Computed values

Within r2SCAN, Ca<sub>2</sub>Ga<sub>2</sub>Pt (C2/m) is found to have an interband ε2 (0.5 eV) of 69, an interband ε2 (0.75 eV) of 43, an interband ε2 (1 eV) of 31, an interband ε2 (1.25 eV) of 21, an interband ε2 (1.5 eV) of 16 and an interband ε2 (2 eV) of 14. Within r2SCAN, VFePt6 (P4/mmm) is found to have an interband ε2 (3 eV) of 22 and an interband ε2 (5 eV) of 6.0. Within r²SCAN shifted to the HSE06 gap, DyLi<sub>2</sub>S<sub>4</sub>Sb (P2/m) is found to have a refractive index at 589 nm (nearly perpendicular to the bc plane) of 2.92, a refractive index at 589 nm (along b) of 3.19 and a refractive index at 589 nm (at 7° from c) of 3.21. UAl2 (Fd-3m) was studied in r2SCAN, where its interband ε2 (0.5 eV) equals 83, its interband ε2 (0.75 eV) equals 68, its interband ε2 (1 eV) equals 53, its interband ε2 (1.25 eV) equals 41, its interband ε2 (1.5 eV) equals 30 and its interband ε2 (2 eV) equals 25. Rh<sub>5</sub>RuTa<sub>6</sub> (Immm) was studied in r2SCAN, where its nearest neighbours (Ta–Rh) equals 2.75 Å and its nearest neighbours (Ta–Ru) equals 2.75 Å. Zr2CuAl4 (Cmcm) was studied in r2SCAN, where its mean Bader charge (Zr) equals 1.22 e, its mean Bader charge (Cu) equals -2.50 e and its mean Bader charge (Al) equals 0.02 e. Within r²SCAN+rVV10, C<sub>8</sub>H<sub>4</sub>CuN<sub>4</sub>NiS<sub>4</sub> (P4<sub>2</sub>/mmc) is found to have an electrons per atom (filled shells, Cu 3d) of 9.3, a band centre from the Fermi level (filled shells, Cu 3d) of -3.84 eV, an electrons per atom (filled shells, Ni 3d) of 8.7, a band centre from the Fermi level (filled shells, Ni 3d) of -1.68 eV, an electrons per atom (filled shells, C 2p) of 2.2 and a band centre from the Fermi level (filled shells, C 2p) of -6.31 eV. BiGaRuO6 (P42nm) was studied in r2SCAN, where its hole mass (in the ab plane) equals 4.5 m_e and its hole mass (along c) equals 0.57 m_e. C<sub>7</sub>H<sub>11</sub>ClCuN<sub>2</sub>O (P-1) was studied in r²SCAN+rVV10, where its quadrupole coupling size (O) equals 9.12 MHz, its highest NQR line (O) equals 2.51 MHz, its field gradient Vzz (Cl) equals 13.6 ×10²¹ V/m², its field gradient's asymmetry (Cl) equals 0.21, its quadrupole coupling size (Cl) equals 26.8 MHz and its highest NQR line (Cl) equals 13.5 MHz. Within r2SCAN, AsCeNi (P-6m2) is found to have a mean Bader basin volume (Ce) of 20.2 Å³, a mean Bader basin volume (Ni) of 16.1 Å³ and a mean Bader basin volume (As) of 22.1 Å³. Within r2SCAN, O<sub>4</sub>SbSn (I4<sub>1</sub>md) is found to have a density of 6.56 g/cm³. Sr2TiPd3Sb4 (P-4m2) was studied in r2SCAN, where its log moment slope with log volume equals 1.57 and its hydrostatic bulk modulus equals 79.5 GPa. Within r²SCAN+rVV10 shifted to the HSE06 gap, PuRb<sub>4</sub>Te<sub>8</sub>Y<sub>3</sub> (R-3m) is found to have a refractive index at 589 nm (across c) of 2.65 and a refractive index at 589 nm (along c) of 2.40. Ca<sub>2</sub>N (Fd-3m) was studied in r2SCAN, where its interband ε2 (0.5 eV) equals 11, its interband ε2 (0.75 eV) equals 18, its interband ε2 (1 eV) equals 28, its interband ε2 (1.25 eV) equals 4.7, its interband ε2 (1.5 eV) equals 0.55 and its interband ε2 (2 eV) equals 0.93. Within r2SCAN, Ag<sub>3</sub>Au<sub>2</sub>Sc<sub>3</sub> (P-62m) is found to have a nearest neighbours (Sc–Au) of 2.79 Å and a nearest neighbours (Ag–Ag) of 2.86 Å. ScPd4Ag3 (I4/mmm) was studied in r2SCAN, where its absorption of a small sphere in water (400 to 700 nm) equals 14 μm²/μm³ and its absorption of a small sphere in water (700 to 1350 nm) equals 5.1 μm²/μm³. Within r2SCAN, HfMoNb<sub>2</sub> (P4/mmm) is found to have a states at the Fermi level of 1.19 per eV per atom. C<sub>8</sub>H<sub>10</sub>CuN<sub>6</sub>S<sub>2</sub> (P-1) was studied in r²SCAN+rVV10, where its calculated band gap equals 1.63 eV. Within r2SCAN, Ca<sub>8</sub>CuGa<sub>2</sub> (C2/m) is found to have a nearest neighbours (Ca–Ga) of 3.04 Å and a nearest neighbours (Ca–Cu) of 3.14 Å. Within r2SCAN, Dy<sub>3</sub>GaO<sub>6</sub> (Cmc2<sub>1</sub>) is found to have an electron density of states mass of 0.45 m_e, an effective density of conduction states at 300 K of 7.6e+18 per cm³, a distance to the next conduction band of 1.00 eV, a hole mass of 2.1 m_e, a hole density of states mass of 4.0 m_e and an effective density of valence states at 300 K of 2e+20 per cm³. C<sub>11</sub>H<sub>17</sub>NO<sub>4</sub> (Cc) was studied in r²SCAN+rVV10, where its energy above hull equals 187 meV/atom, its cohesive energy equals 4.57 eV/atom and its density equals 1.32 g/cm³. the neodymium nickel germanide NdNiGe₃ (Cmmm, No. 65) was studied in r2SCAN, where its states at the Fermi level per eV per atom of its element (Nd 5d) equals 0.42, its states at the Fermi level per eV per atom of its element (Ni 3d) equals 0.33, its states at the Fermi level per eV per atom of its element (Ge 4s) equals 0.019 and its states at the Fermi level per eV per atom of its element (Ge 4p) equals 0.15. CdCl<sub>2</sub>O<sub>2</sub>PbSr (Cm) was studied in HSE06, where its calculated band gap equals 3.99 eV. CuHf<sub>4</sub>Zn (P4/mmm) was studied in r2SCAN, where its nearest neighbours (Hf–Cu) equals 2.84 Å and its nearest neighbours (Hf–Zn) equals 2.89 Å.